Calculated properties

| Formula | System | Theory | Remark | Log10 of the uptake rate on H-terminated SiGe over that on SiO2 (400 °C) | Log10 of the uptake rate on H-terminated SiGe over that on SiO2 (500 °C) | Log10 of the uptake rate on H-terminated SiGe over that on SiO2 (600 °C) |
|---|---|---|---|---|---|---|
| Si0.5Ge0.5(100)-(2×1), with one H on each dimer atom versus amorphous SiO2 with 4.1 OH per nm² | initial uptake of Ge2H6 with no inhibitor, precursor at 10 Pa | transition-state theory on optB88-vdW//r²SCAN+rVV10 (no better than guessing on published processes) | r2SCAN+rVV10 missed its lab check on sticking probabilities; first steps on ideal surfaces, not a film's selectivity; one patch of a glass that a learned potential made; the slab has a lower form; this approach missed its lab check on selectivity | -2.2 | -1.9 | -1.6 |